Q: What does DFT (LDA) give for MgBaSi [P4/nmm]?
A: The density of states within about 0.2 eV of the Fermi level is 0.772 states/eV per atom.

Q: What does DFT-PBEsol give for PtAu5 [#12]?
A: The lowest optical phonon at the zone centre (negative if imaginary) is 62.37 cm⁻¹.

Task: estimate the GAM result for ScCu4Sn [#216].
Answer: density of states within about 0.4 eV of the Fermi level 0.594 states/eV per atom

Task: estimate the PBEsol+D3(BJ)-ATM result for Rb3YI6 [#148] (remark: doubtful: it relaxed to a cell whose proportions differ from the given one's by over 8%).
Answer: volume 45.2 Å³/atom